r2SCAN molecular dynamics gives one impact of a neutral 5 eV Cl atom on Si(100)-(2×1), with one Br on each dimer atom (incident along the normal, on a line that passes 0.93 Å from Br 2.1 Å above the top and 0.70 Å from Si at the top, slab at 0 K, depths below the host's highest atom, negative above it) (remark: one trajectory, not a mean) a kinetic energy of the slab (at 75.3 fs) of 2.63 eV, a kinetic energy of the slab (at 93.8 fs) of 2.39 eV, a kinetic energy of the slab (at 133.1 fs) of 1.85 eV, a kinetic energy of the slab (at 174.6 fs) of 1.32 eV, a kinetic energy of the slab (at 195.1 fs) of 0.94 eV and a kinetic energy of the slab (at 237 fs) of 0.91 eV.